Computed values

* CaMgTe₂ (P4̄m2): GGA-PBEsol (remark: doubtful: the cell and its end members may not have kept one structure) energy of mixing from MgTe and CaTe in the F-43m structure 24.09 meV/atom